First-principles data

Task: estimate the r²SCAN result for Ag4SiSe4 (Cm).
Answer: electron mass (along b) 0.19 m_e, electron mass (at 12° from the normal to the bc plane) 0.23 m_e and electron mass (at 12° from c) 0.52 m_e

Q: What does r²SCAN give for TbOCl (P4/nmm)?
A: The electron mass (in the ab plane) is 0.46 m_e and the electron mass (along c) is 0.69 m_e.

Task: estimate the r2SCAN+rVV10 result for SrBiSe3 (C2/m).
Answer: electron mass (along b) 0.079 m_e, electron mass (at 5° from the normal to the bc plane) 2.2 m_e and electron mass (at 5° from c) 3.5 m_e

Q: What does r2SCAN+U give for delta-manganese orthogermanate?
A: The electron mass (along c) is 0.32 m_e, the electron mass (along b) is 0.32 m_e and the electron mass (along a) is 0.34 m_e.

Task: estimate the r2SCAN+rVV10 result for Ca2AsBr (C2/c).
Answer: electron mass (along b) 0.44 m_e, electron mass (at 12° from c) 0.45 m_e and electron mass (at 12° from the normal to the bc plane) 0.47 m_e

Q: What does r2SCAN+rVV10 give for Tl4AtBr3 (Cmmm)?
A: The electron mass (along b) is 0.32 m_e, the electron mass (along c) is 0.34 m_e and the electron mass (along a) is 0.35 m_e.

Task: estimate the r2SCAN+U result for Eu2Fe(BO3)2 (C2/m).
Answer: electron mass (at 12° from the normal to the ab plane) 0.95 m_e, electron mass (along b) 1.4 m_e and electron mass (at 12° from a) 1.5 m_e

Task: estimate the r2SCAN+U result for V(SO4)F (P-1).
Answer: electron mass (at 17° from c) 3.3 m_e, electron mass (at 13° from b) 12 m_e and electron mass (at 14° from the normal to the bc plane) 14 m_e